Simulation summary

| crystal | symmetry | system | theory | remark | result | lab value |
|---|---|---|---|---|---|---|
| SiGe(112̄0) surface | R3m | 9.9 Å layer with hydrogen surface passivation | HSE06@PBE | - | computed energy gap 1.58 eV | Si0.5Ge0.5 (alloy, amorphous): optical gap 1.45 eV (film, hydrogenated a-Si,Ge:H, about 50 at.% Ge, glow discharge, Tauc plot) |
| TeSe | C2 | (100) surface, 22.0 Å film | PET-MAD-S 1.6+D3(BJ) (machine-learned potential) | - | γ_surf 0.52 J m-2 | - |
| orthorhombic dicobalt silicide | - | Cu atom occupying a Co lattice site (CuCo) (site 1 of 2), sublattice concentration 1/16 | DFT-r2SCAN | - | N(E) within ~0.4 eV of E_F 0.572 states/eV per atom; spin polarisation of the electronic states near the Fermi level -29.19 %; total spin moment per cell 11.14 μB; maximum local spin moment 1.147 μB | - |
| titanium(IV) sulfide | I4̄2d | - | DFT-PBEsol | - | computed lowest direct bandgap 1.734 eV | - |
| beta-lithium sulphate | - | - | DFT-PBE | - | formation enthalpy -1.94 eV atom⁻¹ | formation enthalpy -343.33 kcal/mol, or -2.1269 eV/atom (β) |
| Hf₄Al₂CN | P3̄m1 | neutral Al self-interstitial (Alᵢ), supercell size: 32 atoms, reference: pure elements | SevenNet-l3i5 (machine-learned potential) | - | formation energy -0.05 eV | - |
| nickel trialuminide(010) surface | P2₁/m | 7.2-Å-thick slab | DFT-PBE | doubtful: it includes the strain energy of another functional's geometry | γ_surf 1.29 J m-2 | - |
| Si2GeN4 | Imma | neutral N vacancy (next to 2 Ge and 2 Si), 28-atom cell, from the pure elements | PBE+D3(BJ) | doubtful: it includes the strain energy of another functional's geometry | formation energy 3.90 eV | - |